Calculated properties

- beta-CuCNS in R3m, (10-10) in-plane biaxial strain of -2%: DFT (r2SCAN) energy relative to the unstrained cell 6.158 meV/atom, mean in-plane stress, positive in tension -2.732 GPa
- HgPb₃Se₂Te₂ in Cmmm, (010) in-plane biaxial strain of +2.4%: vdW-DF2 (remark: doubtful) energy relative to the unstrained cell 10.03 meV/atom
- Ag₂SiTe₃ in Imm2, uniaxially strained by +0.75% along [100]: PET-MAD-S 1.6 (machine-learned potential) energy relative to the unstrained cell 0.079 meV/atom, uniaxial stress, positive in tension 0.159 GPa
- Pb3Sn2SSe4 in R3m, -1.5% biaxial strain in the (0001) plane: GAM energy relative to the unstrained cell 18.63 meV/atom, mean in-plane stress, positive in tension -1.086 GPa